DFT results

r2SCAN predicts that Ca2Au6Sb (P-3m1) has a bulk modulus B of 86 GPa.